Simulation summary

formula  space group  theory  result
tetragonal LaMg2PN4  I-42m  r2SCAN  density 4.65 g/cm³; energy above competing phases 21 meV/atom; cohesive energy 4.94 eV/atom
Be2TeSe  I-42d  r2SCAN+rVV10  density 4.75 g/cm³; energy above competing phases 27 meV/atom; cohesive energy 3.92 eV/atom
trigonal BaRu2O6  P-31m  r2SCAN  density 5.38 g/cm³; energy above competing phases -34 meV/atom; cohesive energy 5.19 eV/atom
tetragonal MgBeSi2P4  I-42m  r2SCAN+rVV10  density 2.40 g/cm³; energy above competing phases 81 meV/atom; cohesive energy 4.09 eV/atom
orthorhombic Ba2TiS4  Pnma  r2SCAN  density 3.83 g/cm³; energy above competing phases -15 meV/atom; cohesive energy 5.05 eV/atom
orthorhombic Cs2AgVS4  Fddd  r2SCAN  density 3.63 g/cm³; energy above competing phases -45 meV/atom; cohesive energy 3.76 eV/atom
orthorhombic ordered GeTe0.25Se0.75  Pmn21  r2SCAN+rVV10  density 5.62 g/cm³; energy above competing phases 69 meV/atom; cohesive energy 3.49 eV/atom
orthorhombic Sc7Rh2Te2  Imm2  r2SCAN  density 5.31 g/cm³; energy above competing phases 4 meV/atom; cohesive energy 4.87 eV/atom; states at Fermi level 0.74 per eV per atom